At the optB88-vdW on rev-vdW-DF2 geometries level, an ordered monolayer of the carboxylic acid C12H25NO2 (R-COOH → RCOO* + ½ H2, R = 11-aminoundecyl) on pristine Ta(110) (remark: this kind of calculation missed its lab check; at one density or more, a carboxylate has bent over, and binds through its carbon too) shows a molecular areal density of lowest energy per molecule (candidates 3.72, 4.35 and 5.21) of 3.72 molecules/nm². At the rev-vdW-DF2 level, an ordered monolayer of the phosphonic acid C12H11O3P (R-PO(OH)2 → RPO3H* + ½ H2, R = biphenyl-4-yl) on pristine Rh(111) (remark: this kind of calculation missed its lab check) shows a molecular areal density of lowest energy per molecule (candidates 3.22, 4.02 and 4.6) of 4.02 molecules/nm². At the BEEF-vdW on rev-vdW-DF2 geometries level, an ordered monolayer of the alcohol C4H10O (R-OH → RO* + H*, R = butyl, H* on a surface anion) on bare MgO(100) (remark: this kind of calculation missed its lab check; at one density or more, protons moved, so the layer isn't quite the equation's product) shows a molecular areal density of lowest energy per molecule (candidates 3.25, 3.79 and 4.55) of 4.55 molecules/nm². At the optB88-vdW on rev-vdW-DF2 geometries level, an ordered monolayer of the phosphonic acid C11H26NO3P (R-PO(OH)2 → RPO3H* + ½ H2, R = 11-aminoundecyl) on bare Co(0001) (remark: this kind of calculation missed its lab check) shows a molecular areal density of lowest energy per molecule (candidates 3.17, 3.81 and 4.76) of 4.76 molecules/nm².